Simulation summary

Within B3PW91, zinc gallium aluminum oxide (Zn2GaAl3O8) (No. 166) (-1.2% biaxial strain in the (0001) plane) is found to have a calculated Eg of 5.89 eV.
Within DD-RSH-CAM, InAlB2N4 (No. 6) (on the lattice of GaAlB2N4) is found to have a calculated Eg of 4.61 eV.
Within HSE12s, Pt2NiGa intermetallic (No. 123) (+4.5% shear strain between [001] and [100]) is found to have a calculated Eg of 0.00 eV.
barium silver phosphide (Ba2AgP) (No. 166) (on the lattice of Ba2AgAs) was studied in DFT (PBEsol), where its calculated Eg equals 0.72 eV.
ordered TiIn0.5Al0.5 (No. 123) was studied in HSEsol, where its calculated Eg equals 0.00 eV.
TaNiAl intermetallic (No. 74) was studied in HSE06 hybrid DFT, where its calculated Eg equals 0.00 eV.
titanium gallium carbide (Ti6Ga2C) (No. 123) (-2% uniaxial strain along [001]) was studied in HSE06 hybrid DFT, where its calculated Eg equals 0.00 eV.
magnesium zinc cadmium oxide (MgZn5CdO7) (No. 8) was studied in HSE06 hybrid DFT, where its calculated Eg equals 2.33 eV.
NiAg7 intermetallic (No. 225) was studied in HISS, where its calculated Eg equals 0.00 eV.
In2Cu intermetallic (No. 15) was studied in HSE06 hybrid DFT, where its calculated Eg equals 0.00 eV.
Within r2SCAN meta-GGA, Y2RuNi3 intermetallic (No. 166) is found to have a calculated Eg of 0.00 eV.
Within r2SCAN+rVV10, Hf4Nb4ZnIn intermetallic (No. 65) is found to have a calculated Eg of 0.00 eV.
Within HSE06 hybrid DFT, Mg2Nb2Ti intermetallic (No. 139) (on the lattice of Mg2Hf2Ti) is found to have a calculated Eg of 0.00 eV.
Within vdW-DF3-opt2, BaCF (No. 12) is found to have a calculated Eg of 3.11 eV.
Mg2Zn4Se3Te3 (No. 156) was studied in PBE0, where its calculated Eg equals 2.24 eV.
Within HSE06 hybrid DFT, barium calcium bismuth oxide (Ba2Ca3Bi2O2) (No. 115) is found to have a calculated Eg of 1.12 eV.
PtPdCoNi intermetallic (No. 74) was studied in LDA (VWN), where its calculated Eg equals 0.00 eV.
lithium tin bromide (LiSnBr3) (No. 11) was studied in HSE06 hybrid DFT, where its calculated Eg equals 3.28 eV.
Within HSE06 hybrid DFT, TiAg2In (F-43m) is found to have a calculated Eg of 0.00 eV.
K2ZnCdSTe2 (No. 8) was studied in GW (G0W0 from r2SCAN), where its calculated Eg equals 2.95 eV.
Within WC, Cs4Pt2S2TeSe (No. 8) (at 8 GPa) is found to have a calculated Eg of 0.91 eV.
Within HSE06+D3(BJ), ZrTaSi2Te2 (No. 74) is found to have a calculated Eg of 0.00 eV.
Within HSE06 hybrid DFT, LaInSe2 (R3m) (on the lattice of YInSe2) is found to have a calculated Eg of 0.82 eV.
CsTlIn2Cl4 (P2/m) was studied in evGW0@r2SCAN, where its calculated Eg equals 4.07 eV.